Simulation summary

When a Zn atom (bonded to 4 O; 2.99 Å from the defect) at an O vacancy (charge +2; the missing O was bonded to 1 In, 1 Ga and 2 Zn; nearest metals Zn at 2.1 Å, Zn at 2.3 Å, In at 2.5 Å, Zn at 3.0 Å and Ga at 3.1 Å) in amorphous InGaZnO4 (cooled at 3 K/ps) is calculated with r²SCAN (remark: not checked against measurements; a learned potential made the glass; includes a lasting rearrangement of the glass; without the cell's charged background, about 0.2 eV higher per unit of positive charge; with the core hole its sign may differ), the initial-state Zn 1s binding-energy shift (relative to its element's mean in the defect-free film) is 0.22 eV and the initial-state Zn 1s binding-energy shift (relative to the same atom without the defect) is 0.00 eV.